At the HSE06 on r2SCAN geometries level, a Zn atom (bonded to 4 O; 3.68 Å from the defect) at an O vacancy (charge 0; the missing O was bonded to 1 Ga and 3 Zn; nearest metals Ga at 1.6 Å, Zn at 1.7 Å, Zn at 2.5 Å, Zn at 2.6 Å and Zn at 3.7 Å) in low-density amorphous InGaZnO4 (5.24 g/cm³) (remark: such values missed their lab check; a learned potential made the glass) shows a quadrupole coupling C_Q of ⁶⁷Zn of 20.4 MHz.